Computed values

crystal, symmetry, functional, remark, result
LiIrGe2O6, R3, MACE-MPA-0 (machine-learned potential), -, shear modulus (Hill average) 53.98 GPa; Young's modulus (Hill average) 142.8 GPa; elastic constant C11 243.0 GPa; elastic constant C12 102.3 GPa; elastic constant C13 83.97 GPa; elastic constant C33 194.7 GPa
Zr4Pt7Ge6, Im-3m, PET-OMAD-S (machine-learned potential), -, shear modulus (Hill average) 41.87 GPa; Young's modulus (Hill average) 116.2 GPa; elastic constant C11 217.4 GPa; elastic constant C12 150.0 GPa; elastic constant C44 48.43 GPa; Poisson's ratio (Hill average) 0.388
Ru2V2Ti2ScZr, P-4m2, PET-OMat-S (machine-learned potential), -, shear modulus (Hill average) 56.91 GPa; Young's modulus (Hill average) 149.1 GPa; elastic constant C11 205.0 GPa; elastic constant C12 107.2 GPa; elastic constant C13 82.01 GPa; elastic constant C33 227.0 GPa
Co2RuMgC, P4/mmm, LDA, doubtful, shear modulus (Hill average) 140.3 GPa; Young's modulus (Hill average) 352.9 GPa; elastic constant C11 457.9 GPa; elastic constant C12 123.6 GPa; elastic constant C13 113.7 GPa; elastic constant C33 575.0 GPa
ordered Cd0.2Zn0.8S0.4Se0.6, Imm2, PET-OMat-S (machine-learned potential), -, shear modulus (Hill average) 25.98 GPa; Young's modulus (Hill average) 67.71 GPa; Poisson's ratio (Hill average) 0.303; longitudinal speed of sound in a polycrystal 4.377 km/s; transverse speed of sound in a polycrystal 2.327 km/s; elastic Debye temperature 270.8 K
Sc3InSTe5, Cm, rVV10, -, shear modulus (Hill average) 16.24 GPa; Young's modulus (Hill average) 40.93 GPa; Poisson's ratio (Hill average) 0.261
TiRuPtZn, F-43m, MACE-MPA-0 (machine-learned potential), -, shear modulus (Hill average) 58.53 GPa; Young's modulus (Hill average) 161.7 GPa; highest zone-centre vibration of the computed cell 277.5 cm⁻¹; Poisson's ratio (Hill average) 0.382; longitudinal speed of sound in a polycrystal 5.093 km/s; transverse speed of sound in a polycrystal 2.229 km/s
AlGdH6, R-3m, PET-OMat-S (machine-learned potential), -, shear modulus (Hill average) 47.64 GPa; Young's modulus (Hill average) 115.6 GPa; elastic constant C11 129.8 GPa; elastic constant C12 25.76 GPa; elastic constant C13 21.22 GPa; elastic constant C33 226.4 GPa